Calculated properties

Compound  Space group  Theory  Electrons per atom (filled shells, Sn 5s)  Band centre from the Fermi level (filled shells, Sn 5s) [eV]  Electrons per atom (filled shells, Sn 5p)  Band centre from the Fermi level (filled shells, Sn 5p) [eV]
SnRuMnCr  F-43m, no. 216  r2SCAN  1.3  -8.63  3.0  -3.95